Computed values

Si diffusion along the coincidence-site-lattice interface between Mo(110) and Ta-terminated WC-structured TaN(0001), domain-matched at 15:14 surface unit cells, 0.4° twist, TaN carrying strains of 1.4% and -0.7%
functional: r2SCAN
remark: this method missed its lab check; an idealized interface
Si–V pair migration energy along [-111] (Mo sites): 1.65 eV
Si–V pair migration energy along [1-12] (Mo sites): 1.46 eV
E_m^[1-12] (Si interstitial/interstitialcy): 2.41 eV